Computed values

Calculations on cubic CuGaPtSc (space group F-43m) with r2SCAN meta-GGA yield a density of 10.08 g/cm³, a mean distance to the nearest neighbour of 2.713 Å, a lattice constant a of 6.266 Å and a mean distance from the Ga site to its 8 nearest neighbours of 2.713 Å.
With r2SCAN meta-GGA, we obtain for monoclinic O2SrTa (space group C2/m) a density of 9.339 g/cm³, a mean distance to the nearest neighbour of 2.302 Å, a lattice constant a of 5.829 Å, a lattice constant b of 3.366 Å, a lattice constant c of 5.784 Å and a β of the conventional cell of 109.6 °.
With HSE06 hybrid DFT, we obtain for monoclinic CdMg3Te6Zn2 (space group Cm) a density of 4.630 g/cm³, a mean distance to the nearest neighbour of 2.722 Å, a lattice constant a of 16.70 Å, a lattice constant b of 4.488 Å, a lattice constant c of 10.74 Å and a β of the conventional cell of 105.5 °.
Calculations on rhombohedral Hg2SSe3Zn2 (space group R3m) with HSE06 hybrid DFT yield a density of 6.558 g/cm³, a mean distance to the nearest neighbour of 2.493 Å, a lattice constant a of 4.148 Å, a lattice constant c of 40.84 Å and a mean distance from the Zn site to its 4 nearest neighbours of 2.486 Å.
With r2SCAN meta-GGA, we obtain for rhombohedral Hg2Mn2STe3 (space group R3m) (remark: not the ground state) a density of 6.149 g/cm³, a mean distance to the nearest neighbour of 2.645 Å, a lattice constant a of 4.477 Å, a lattice constant c of 43.21 Å and a mean distance from the Mn site to its 4 nearest neighbours of 2.693 Å.
Calculations on rhombohedral NiSiSrZn (space group R3m) with r2SCAN meta-GGA yield a density of 5.008 g/cm³, a mean distance to the nearest neighbour of 2.567 Å, a lattice constant a of 4.091 Å, a lattice constant c of 16.45 Å and a mean distance from the Zn site to its 6 nearest neighbours of 2.494 Å.
With r2SCAN meta-GGA, we obtain for Hf7Ru (space group I4/mmm) a density of 13.65 g/cm³, a mean distance to the nearest neighbour of 2.920 Å, a lattice constant a of 4.837 Å, a lattice constant c of 14.04 Å and a mean distance from the Hf site to its first shell of neighbours of 3.085 Å.
Calculations on Rh2NiAl4 (space group R-3m) with r2SCAN meta-GGA yield a density of 6.244 g/cm³, a mean distance to the nearest neighbour of 2.496 Å, a lattice constant a of 4.142 Å, a lattice constant c of 20.00 Å and a mean distance from the Rh site to its 8 nearest neighbours of 2.531 Å.
With r2SCAN meta-GGA, we obtain for PtIrCu2Al2 (space group Fmm2) a density of 10.90 g/cm³, a mean distance to the nearest neighbour of 2.450 Å, a lattice constant a of 5.226 Å, a lattice constant b of 9.148 Å, a lattice constant c of 7.247 Å and a mean distance from the Pt site to its 13 nearest neighbours of 2.854 Å.
Calculations on tetragonal Co4GaNi3 (space group I4/mmm) with DFT (PBEsol) yield a density of 9.362 g/cm³, a mean distance to the nearest neighbour of 2.437 Å, a lattice constant a of 3.456 Å, a lattice constant c of 14.30 Å and a mean distance from the Co site to its 12 nearest neighbours of 2.472 Å.
With HSE06 hybrid DFT, we obtain for Ta2CoIrSi2 (space group P-4m2) a density of 11.74 g/cm³, a mean distance to the nearest neighbour of 2.466 Å, a lattice constant a of 4.045 Å, a lattice constant c of 11.57 Å and a mean distance from the Ta site to its first shell of neighbours of 2.698 Å.
Calculations on tetragonal Ga2SbY (space group P4/mmm) with DFT (PBEsol) yield a density of 6.850 g/cm³, a mean distance to the nearest neighbour of 3.087 Å, a lattice constant a of 4.456 Å, a lattice constant c of 4.274 Å and a mean distance from the Y site to its 12 nearest neighbours of 3.108 Å.
Calculations on trigonal Fe6N (space group P-31m) with DFT (PBEsol) yield a density of 8.155 g/cm³, a mean distance to the nearest neighbour of 1.865 Å, a lattice constant a of 4.424 Å, a lattice constant c of 4.194 Å and a mean distance from the Fe site to its first shell of neighbours of 1.865 Å.
With DFT (PBEsol), we obtain for tetragonal Fe2Mn5Pt7 (space group P4/mmm) (remark: not the ground state) a density of 14.56 g/cm³, a mean distance to the nearest neighbour of 2.634 Å, a lattice constant a of 3.179 Å, a lattice constant c of 19.77 Å and a mean distance from the Pt site to its first shell of neighbours of 2.814 Å.
Calculations on hexagonal Al3Mo (space group P63/mmc) with r2SCAN meta-GGA yield a density of 4.928 g/cm³, a mean distance to the nearest neighbour of 2.757 Å, a lattice constant a of 5.521 Å, a lattice constant c of 4.517 Å and a mean distance from the Al site to its 12 nearest neighbours of 2.762 Å.
Calculations on orthorhombic PdZn4 (space group Immm) with r2SCAN meta-GGA yield a density of 8.677 g/cm³, a mean distance to the nearest neighbour of 2.652 Å, a lattice constant a of 2.811 Å, a lattice constant b of 3.740 Å, a lattice constant c of 13.40 Å and a mean distance from the Zn site to its 12 nearest neighbours of 2.715 Å.